DFT results

corundum-type In2O3 (R-3c), F on O's site by DD-RSH-CAM -> transition level above valence band (+1/0) 3.69 eV, transition level below conduction band (+1/0) 0.02 eV
Ag2GeS3 (Cmc21), antisite Ge on the S sublattice, site 4a at 0 0.36 0.83 by r²SCAN with HSE06 band edges -> transition level above valence band (0/-1) 1.19 eV, transition level below conduction band (0/-1) 0.45 eV